First-principles data

PBEsol gives Hf3TiCrN4 [Cm] a formation energy of -1.51 eV atom⁻¹.
PBEsol predicts that Co3AgCu2 [Pm] has a mean atomic volume of 11.9 Å³/atom.